Simulation summary

DFT (PBEsol) gives V_{Se}⁰ in a sheet of TeSe₂ (36-atom cell) an ionization energy of 5.33 eV.

DFT (r2SCAN) gives the (112̄0) surface of ordered Ga₀.₂₅Al₀.₇₅P₀.₇₅As₀.₂₅ (P3m1) (9.7 Å film) an E_surf of 0.85 J/m^2.